Simulation summary

Crystal & System & Theory & Smallest-magnitude principal value of the ¹⁴N hyperfine tensor [MHz] & ¹⁴N A-tensor eigenvalue of intermediate magnitude [MHz] & Largest-magnitude principal value of the ¹⁴N hyperfine tensor [MHz] & Part of the ¹⁴N hyperfine constant a_iso due to core-electron spin polarization [MHz] \\
\hline
AlN & Na substitutional on Al, charge 0, spin 1, about Cs symmetry, nucleus: N with 3 Al at 1.81 to 1.82 Å and 1 Na at 2.15 Å, 3.6 Å from the atom with the most spin & DFT-HSE06 & -0.15 & -0.51 & 4.18 & -1.59 \\